r2SCAN meta-GGA gives a Zn atom (bonded to 4 O; 2.55 Å from the defect) at an O vacancy holding one H (charge -1; as H on metal; the missing O was bonded to 1 In, 1 Ga and 2 Zn; nearest metals Ga at 1.9 Å, Zn at 2.1 Å, In at 2.3 Å, Ga at 2.4 Å and Zn at 2.5 Å) in amorphous InGaZnO$_{4}$ cooled from the melt at 270 K/ps (remark: not checked against measurements; a learned potential made the glass; metals trap two of the electrons, and in HSE06 such forms are almost never as stable as charge +1; without the cell's charged background, about 0.2 eV higher per unit of positive charge; with the core hole its sign may differ) an initial-state Zn 1s binding-energy shift (relative to its element's mean in the defect-free film) of 0.44 eV and an initial-state Zn 1s binding-energy shift (relative to the same atom without the defect) of 0.57 eV.